HSE06 hybrid DFT run on wurtzite AlN in P63mc, O on N's site next to Zr on Al's site, charge -1, spin 1/2, about Cs symmetry, nucleus: N with 3 Al at 1.85 to 1.88 Å and 1 Zr at 2.12 Å, 2.12 Å from the atom with the most spin, mean of 2 alike finished: ¹⁴N principal hyperfine coupling constant (smallest in magnitude) = -1.65 MHz, ¹⁴N principal hyperfine coupling constant (middle by magnitude) = -1.80 MHz, A(¹⁴N) principal value (largest in magnitude) = 2.62 MHz, core spin-polarisation contribution to the ¹⁴N Fermi contact term = -0.85 MHz
HSE06 hybrid DFT run on wurtzite GaN in P63mc, Fe on Ga's site next to Si on Ga's site, charge +1, spin 5/2, about C1 symmetry, nucleus: N with 3 Ga at 1.94 to 1.96 Å and 1 Fe at 1.96 Å, 1.96 Å from the atom with the most spin finished: ¹⁴N principal hyperfine coupling constant (smallest in magnitude) = 4.17 MHz, ¹⁴N principal hyperfine coupling constant (middle by magnitude) = 4.18 MHz, A(¹⁴N) principal value (largest in magnitude) = 7.20 MHz, core spin-polarisation contribution to the ¹⁴N Fermi contact term = -1.62 MHz
HSE06 hybrid DFT run on β-silicon nitride in P6₃/m, No. 176, complex formed by Si-site Ge and Si-site B, charge 0, spin 1/2, about Cs symmetry, nucleus: N with 1 B at 1.69 Å, 1 Si at 1.81 Å and 1 Ge at 1.89 Å, with the most spin finished: ¹⁴N principal hyperfine coupling constant (smallest in magnitude) = -4.01 MHz, ¹⁴N principal hyperfine coupling constant (middle by magnitude) = -4.75 MHz, A(¹⁴N) principal value (largest in magnitude) = 107 MHz, core spin-polarisation contribution to the ¹⁴N Fermi contact term = -37.7 MHz
HSE06 hybrid DFT run on h-BN in P63/mmc, Al on B's site next to a vacancy of N, at the measured lattice, charge 0, spin 1/2, about C2 symmetry, nucleus: N with 3 B at 1.43 to 1.46 Å, 1.43 Å from the atom with the most spin, mean of 2 alike finished: ¹⁴N principal hyperfine coupling constant (smallest in magnitude) = 0.66 MHz, ¹⁴N principal hyperfine coupling constant (middle by magnitude) = 1.56 MHz, A(¹⁴N) principal value (largest in magnitude) = 3.62 MHz, core spin-polarisation contribution to the ¹⁴N Fermi contact term = -0.04 MHz